Calculated properties

compound & symmetry & case & functional & remark & result & observed \\
\hline
CdAlSbTe & #160 & - & the study of doping limits (r2SCAN+rVV10, against HSE06's band edges) & - & n-type dopability limit below the conduction-band minimum (CBM) 0.39 eV; E_pin(p-type) − E_VBM 0.30 eV & - \\
HfTi4BN4 & I4/m & - & r2SCAN & - & density 7.03 g cm⁻³; cohesive energy of the solid 6.70 eV atom⁻¹; D(EF) 0.346 per eV per atom & - \\
SrGeO3 & #14 & (100) slab & r2SCAN & - & electron affinity at the semilocal level 3.18 eV; semilocal ionisation potential IP = E_vac − EV 7.20 eV & - \\
LiPr2Zn16 & #160 & (0001) slab & r2SCAN & - & ΔE_ads of undissociated CH4 at the r²SCAN level -0.25 eV & - \\
Y3CuGe3 & #12 & - & r2SCAN & - & magnetization M 0.00 μB/atom & - \\
FeBe3 & Pm-3m & - & r2SCAN & - & compression modulus 154 GPa & - \\
Pd3Ge4 & #166 & - & r2SCAN & - & average formation energy E_f for a vacancy set 0.40 eV & - \\
HfAl2Ge & I4/mmm & - & r2SCAN & - & magnetization M 0.00 μB/atom & - \\
MgCdGe2As4 & #82 & - & r2SCAN+rVV10 & - & density 4.90 g cm⁻³; signed distance to the hull of all other phases (positive above) 6 meV atom⁻¹; cohesive energy of the solid 3.18 eV atom⁻¹ & - \\
ScNi2In2 & #164 & - & r2SCAN & - & enthalpy of formation -0.41 eV atom⁻¹ & - \\
Mg2InSbN4 & #31 & - & HSE06 & - & calculated smallest direct gap 2.24 eV; calculated electronic band gap Eg with SOC included 2.24 eV & - \\
Bi17Sc6GaO36 & #1 & - & r2SCANh & - & calculated energy band gap 3.35 eV & - \\
Fe5Ge2B & #140 & - & r2SCAN & - & enthalpy of formation -0.01 eV atom⁻¹ & - \\
CaZn2As2 & #164 & - & r2SCANh & - & calculated smallest direct gap 1.38 eV; calculated electronic band gap Eg with SOC included 1.28 eV; density 5.12 g cm⁻³; signed distance to the hull of all other phases (positive above) -101 meV atom⁻¹ & density = 5.06 g/cm³ (CaAl2Si2 type, X-ray density, X-ray diffraction) \\
GdSnSbO6 & #149 & - & r2SCAN & the magnetic order is undecided & magnetization M 0.78 μB/atom & - \\
SmGa & #63 & - & r2SCAN & another defect is cheaper & lowest formation energy of an AB + BA antisite defect pair 3.99 eV & - \\
TiSnO4 & #113 & - & derived from HSE06, and from the study of self-trapping (r2SCAN, with the carrier's self-interaction removed), with any spin-orbit correction & - & calculated energy gap, corrected for any spin-orbit coupling, minus the depth of the self-trapped hole (STH) state measured from the VBM 2.25 eV & - \\
Ca7NiMo8O32 & #1 & - & r2SCANh & the magnetic order is undecided & largest site-resolved magnetic moment 1.69 Bohr magnetons; spontaneous magnetization 0.04 T & - \\
zinc-blende BP & #216 & (331) slab & r2SCAN & may be polar & surface formation energy 2.42 J m⁻² & - \\
Ca3Pd4P4 & #47 & - & r2SCAN & - & density 5.54 g cm⁻³; signed distance to the hull of all other phases (positive above) -4 meV atom⁻¹; cohesive energy of the solid 4.35 eV atom⁻¹; D(EF) 0.29 per eV per atom & - \\
Ti5Pd & #65 & - & r2SCAN & - & magnetization M 0.00 μB/atom & - \\
CaNi2Al5 & #71 & - & r2SCAN & - & compression modulus 90 GPa & - \\
Sc6Se5S & C2/m & - & r2SCAN & - & compression modulus 84 GPa & - \\
Fe2Ir3 & R-3m & - & r2SCAN & - & density 16.92 g cm⁻³; signed distance to the hull of all other phases (positive above) 88 meV atom⁻¹; cohesive energy of the solid 6.22 eV atom⁻¹; D(EF) 0.88 per eV per atom & - \\
GdNiGa3Ge & #139 & (118) slab & r2SCAN & - & surface formation energy 0.86 J m⁻² & - \\
Ti15CrSi16 & #8 & - & r2SCAN & - & modulus of rigidity (G) 100 GPa; Young's modulus 246 GPa & - \\
Na2SnTeO6 & #14 & (001) slab & DD-RSH-CAM, as a correction to r2SCAN & about 0.4 eV more on a face of like energy & E_vac − E_CBM (DD-RSH-CAM) 3.62 eV; DD-RSH-CAM ionization energy (IE) of the lowest-energy facet 8.14 eV & - \\
LaAgOS & #129 & - & r2SCAN+rVV10 & - & compression modulus 84 GPa & - \\
Rb4SrI6 & #167 & - & r2SCAN & - & enthalpy of formation -1.80 eV atom⁻¹ & - \\
BiGa7P8Se32 & #23 & (013) slab & r2SCAN+rVV10 & may be polar & surface formation energy 0.30 J m⁻² & - \\
TcSi7O16 & #1 & - & r2SCAN & - & volume 15.4 Å³ per atom & - \\
TiZnAl2 & #123 & (101) slab & r2SCAN & - & surface formation energy 1.87 J m⁻² & - \\